Computed values

Calculations on a gallium vacancy near the interface of SiO2 with the two polar faces of Al0.25Ga0.75N (Al0.25Ga0.75N (000-1) N-face against SiO2, interface 2, 1.2 Å into Al0.25Ga0.75N, site bonded to 4 N) with r²SCAN (remark: one site in one model; the defect moves or rebonds away from this site; includes a wider rearrangement of the stack; not converged with the cell's size; the same calculation in HSE06 missed its lab check) yield an effective correlation energy U (charge +2) of 0.76 eV, an effective correlation energy U (charge 0) of -0.36 eV and an effective correlation energy U (charge -1) of 0.40 eV. With r²SCAN, we obtain for a Ga atom (bonded to 4 O; 3.66 Å from the defect) at an O vacancy holding one H (charge +1; as H on metal; the missing O was bonded to 1 In and 2 Ga; nearest metals Ga at 1.6 Å, Ga at 2.8 Å, In at 2.8 Å, In at 2.9 Å and Zn at 3.2 Å) in amorphous InGaZnO_x (In/Ga/Zn molar ratio 1/2/1) (remark: not checked against measurements; a learned potential made the glass; without the cell's charged background, about 0.2 eV higher per unit of positive charge; with the core hole its sign may differ) an initial-state Ga 1s binding-energy shift (relative to its element's mean in the defect-free film) of -0.20 eV and an initial-state Ga 1s binding-energy shift (relative to the same atom without the defect) of 0.01 eV. Calculations on a sulfur–hydrogen defect pair (S_Si–H_i) in diamond cubic Si (charge 0, spin 1/2, about C3v symmetry, nucleus: Si with 4 Si at 2.35 to 2.36 Å, 5.88 Å from the atom with the most spin, mean of 3 alike) with HSE06 (remark: the cell is far too small for this state; the isotropic part lacks core polarization) yield a principal ²⁹Si hyperfine value (smallest in size) of -17.9 MHz, a principal ²⁹Si hyperfine value (middle in size) of -18.0 MHz and a principal ²⁹Si hyperfine value (largest in size) of -18.9 MHz. With detailed balance with unit sticking on rev-vdW-DF2, we obtain for Ni(PF3)4 surface species on a Ni2Al3(10-11) slab with aluminum termination (remark: this method missed its lab check on binding energies) a log10 of the desorption rate constant in s⁻¹ (200 °C) of 12.2, a log10 of the desorption rate constant in s⁻¹ (300 °C) of 12.9 and a log10 of the desorption rate constant in s⁻¹ (400 °C) of 13.4. Calculations on a calcium–tungsten defect pair (Ca_Hf–W_Hf) in m-HfO2 (most stable geometry for each charge state) with r²SCAN (remark: not checked against measurements) yield a relaxation volume (charge 0) of 1.6 Å³, a slope of the formation energy with tensile biaxial strain in the (001) plane (charge 0) of -63 meV/% and a slope of the formation energy with tensile strain under uniaxial stress along [100] (charge 0) of -28 meV/%. Calculations on manganese substituting for aluminum in rhombohedral AlLaO3 (total magnetic moment 3 μB for q = +1 and 4 μB for q = 0) with r2SCAN + one-dimensional multiphonon theory with HSE06 coupling (remark: a lower electronic state was found; such values missed their lab check badly, and real capture can be far faster) yield a direct multiphonon capture cross-section at 300 K (hole capture at charge 0) of 2.4e-19 cm². With LAK on r2SCAN geometries, we obtain for a Ga atom (bonded to 5 O; 3.78 Å from the defect) at an O vacancy (charge 0; the missing O was bonded to 3 Ga; nearest metals Ga at 1.5 Å, Ga at 1.6 Å, Ga at 2.1 Å, Ga at 3.2 Å and Ga at 3.4 Å) in amorphous Ga2O3 (remark: such values missed their lab check; a learned potential made the glass; the sign means little, as η is near 1) a quadrupole coupling C_Q of ⁷¹Ga of -9.8 MHz. With RPBE//r2SCAN+rVV10, we obtain for the reaction HBr(g) → HBr(surface, split or whole) on initially clean TiO2-terminated tetragonal SrTiO3(001) slab with 2.5 HBr per square nanometre adsorbed (1.21 nm² slab cell) (remark: not checked against measurements; a rebuilt layer, which a real surface needn't reach) a mean reaction energy (from zero up to this coverage) of -1.22 eV and a mean reaction energy (from 0.8 per nm² up to this coverage) of -1.12 eV. With PBEsol ΔSCF on r2SCAN+rVV10 geometries, we obtain for a surface O atom (bonded to 2 Zr, and to C of the adsorbate; 0.1 Å above the adsorbate-free surface's top heavy atom) beside intact adsorbed hexafluorobutadiene on bare monoclinic ZrO2(-111) (coverage 0.75 per nm²) (remark: its lab check passed, but had no case like this; at best metastable, as a reacted form is lower) a core-level O 1s binding energy (from the vacuum level of the adsorbate-free surface, calibrated to one measured line) of 537.17 eV and a core-level O 1s binding-energy shift (relative to the substrate's own line) of 1.83 eV. With rev-vdW-DF2, we obtain for the band of the bend of CH bonded to two C and W (mixed with the C-C stretch of CH bonded to two C and W; the highest in wavenumber of 7 such; 3 modes per cell) at the reacting site after the step aniline → NHPh* + H* (aniline dissociates at a bond to H) on adsorbate-free W(110) (1.1 nm² per periodic cell) (remark: not checked against measurements; the product may have lower forms) an infrared intensity (per cell, field normal to the surface) of 0.7 km/mol. Calculations on a silicon–tungsten defect pair (Si_Hf–W_Hf) in ZrHfO4 (Pc) (polar orthorhombic phase, Hf and Zr in alternate (001) planes, charge +1, spin 1/2, about C1 symmetry, nucleus: W with 7 O at 1.87 to 2.36 Å, part of the defect and with the most spin) with HSE06 (remark: transition-metal guests' couplings missed their lab check; much of the isotropic part may be the PAW potential's error; the PAW potential made test molecules' isotropic parts too large; the orbital term is left out, and may be large; the isotropic part lacks core polarization; in a test radical the isotropic part was over 25% off the all-electron value) yield an isotropic ¹⁸³W hyperfine coupling a of -182 MHz. Calculations on a single Ni adatom on bare CoSi2(111), ending in a Si-Co-Si trilayer with RPBE (remark: the same calculation in r2SCAN+rVV10 missed its lab check on metal adatoms) yield an adsorption energy from the free atom (negative if bound) of -5.018 eV. With r2SCAN+rVV10, we obtain for vacancy-compensated HfO2:Y (space group Pca21, 6.25 at.% Y on a cation basis, 1.56% of O sites empty, dopants filling neighboring cation planes ⊥ c in turn) (polarization flipped uniformly in a stress-free Hf30Y2O63 cell, polar layers and nonpolar spacers trading roles) (remark: not checked against measurements; another path to the same state is lower) a switching barrier of 93.7 meV per formula unit. Calculations on an F atom (bonded to C) of intact adsorbed CF3 on adsorbate-free Mo(110) (coverage 0.89 × 10¹⁴ cm⁻²) with r2SCAN ΔSCF on r2SCAN+rVV10 geometries (remark: not checked against measurements) yield a core-level F 1s binding-energy shift (relative to F bonded to H in gaseous HF, after adding the adsorbate-free surface's work function) of -2.66 eV, an initial-state part of the F 1s shift (relative to F bonded to H in gaseous HF, after adding the adsorbate-free surface's work function) of 1.46 eV and a final-state (screening) part of the F 1s shift (relative to F bonded to H in gaseous HF, after adding the adsorbate-free surface's work function) of -4.12 eV. With r2SCAN+rVV10, we obtain for a top Mn atom (originally bonded to 5 Cl) carrying 1 OH (the surface has 1 Cl fewer) on MnCl2 (10-14) surface (1.58 nm² slab cell) a Bader charge of the Mn atom of 1.44 e, a total Bader charge of the ligands of -0.73 e, an outward displacement of the Mn atom of -0.23 Å, a length of the Mn atom's shortest bond to the surface of 2.42 Å and a number of the Mn atom's remaining bonds to the surface of 4. With rev-vdW-DF2, we obtain for the reaction SiH2I2* → SiH2I* + I* on Si-terminated NbSi2(10-12) precovered with 7.8 CH3 per nm² (1.53 nm² cell) (remark: not checked against measurements; the surface itself rearranges; an adsorbed state may be short-lived; it may split as it lands; may include a further rebuilding of the surface) a reaction energy (each species adsorbed separately) of -0.84 eV. With HSE06, we obtain for a •N≡Ga3 dangling bond with an added F, near the interface of Si3N4 on polar-face GaN (1.1 Å inside GaN from interface 2, Si3N4/GaN on the (000-1) N face) (remark: one site in one model; the passivant doesn't stay bonded at the defect; the defect moves or rebonds away from this site; its depth differs with its charge) a net spin moment (charge state -1) of 1 μB, a length of the F atom's shortest bond, to Si (charge state -1) of 1.675 Å, an intrinsic atomic orbital (IAO) charge of the F atom (charge state -1) of -0.57 e and a largest Hirshfeld spin of one atom, on N (charge state -1) of 0.76 μB. With PBEsol (partly with r2SCAN force constants) + T-matrix and Boltzmann transport, we obtain for P on Zn's site in zinc-blende ZnSe (F-43m) (charge +1, no free-carrier scattering, 1e20 defects/cm³) (remark: the same calculation in r2SCAN missed its lab check on dopants that give free carriers; the defect's scattering is probably a little low; from a small supercell, whose images affect the defect strongly) a lattice thermal conductivity at 200 K of 11.9 W/(m K), a lattice thermal conductivity at 400 K of 6.87 W/(m K) and a lattice thermal conductivity at 600 K of 4.77 W/(m K). Calculations on vanadium substituting for titanium in rutile TiO2 (charge 0, spin 1/2, about C2v symmetry, nucleus: O with 2 Ti at 1.90 to 1.98 Å and 1 V at 1.96 Å, 1.96 Å from the atom with the most spin, mean of 4 alike) with HSE06 (remark: its structure isn't quite that of the measured centre) yield a principal ¹⁷O hyperfine value (smallest in size) of -4.03 MHz, a principal ¹⁷O hyperfine value (middle in size) of 6.45 MHz, a principal ¹⁷O hyperfine value (largest in size) of 8.56 MHz and a core-polarization part of the isotropic ¹⁷O hyperfine coupling of 0.20 MHz. Calculations on a 6-atom Nb cluster on bare distorted cubic TaN(100) (minimum-energy configuration found, non-reacted with the surface) with r2SCAN+rVV10 (remark: this method missed its lab check; rests on an intact structure that is metastable against reacting with the surface; the slab's magnetism may be an artefact; a soft, vacancy-free slab, unlike the real crystal) yield a binding energy per atom against isolated adatoms (positive if bound) of 1.71 eV, an energy to detach one atom as an isolated adatom of 2.66 eV, an energy per atom relative to the bulk metal of 0.94 eV, a binding energy per atom against free atoms (positive if bound) of 5.82 eV, an energy to split into adsorbed clusters of 4 and 2 atoms of 2.38 eV and an energy to split into adsorbed clusters of 3 and 3 atoms of 3.63 eV. Calculations on the gas-phase dissociation SbCl2(NEtMe) → SbCl(NEtMe) + Cl with r2SCAN-D4//ωB97X-D3(BJ) (remark: not checked against measurements) yield a bond dissociation energy at 0 K of 3.51 eV. With HSE06, we obtain for a boron–vacancy defect pair (B_C–V_C) in 4H-SiC (on two quasi-cubic C lattice sites, total spin moment 1 μB in the 0 charge state and 0 μB in the -1 charge state) a mass-weighted displacement ΔQ between the charge states (0/-1) of 1.87 amu^½ Å and a largest displacement of an atom between the charge states (0/-1) of 0.16 Å. Calculations on TS1 of the acid hydrolysis, with H3O⁺ in aqueous solution, of the Si-O bond linking SiF3 and OSiH3 in a SiO2 cluster model (4 further explicit waters, etchant at 1 mol/L, associative path; at this point: Si-O forms) with B3LYP-D4/C-PCM yield a Si-O distance (bond to the leaving group) of 1.598 Å, a magnitude of the imaginary frequency of 151 cm-1, a Si-O distance (forming bond) of 2.194 Å and an angle between the forming bond and the bond to the leaving group of 82 degrees. With r2SCAN molecular dynamics, we obtain for one impact of a neutral 25 eV H atom on SiO2 (amorphous, 1.4 free OH/nm²) (normal incidence, impact line 0.34 Å from an O atom 0.6 Å below the top and 1.46 Å from a Si atom 1.2 Å below the top, slab at 0 K) (remark: not checked against measurements; the slab is thin for this impact; one trajectory, not a mean; a learned potential made the glass) a kinetic energy of the transmitted H of 20.30 eV, a share of its energy that the transmitted H keeps of 81.2 %, an exit angle of the transmitted H (from the normal) of 48 degrees and a scattering angle of the transmitted H (from its incident direction) of 48 degrees.